Calculated properties

When SrMg2Sb2O8 [R-3] (+0.75% biaxial strain in the (0001) plane) is calculated with hybrid DFT (HSE06), the conduction-band effective mass is 0.39 mₑ.
When Be2BO3H [R-3c] is calculated with r2SCAN+rVV10, the conduction-band effective mass is 1.28 mₑ.
When Sc2CF2 [P-3m1] is calculated with optB88-vdW, the conduction-band effective mass is 0.63 mₑ.
We ran DFT (r2SCAN) on PbSrInSbO6 [F-43m] and found that its conduction-band effective mass is 0.26 mₑ.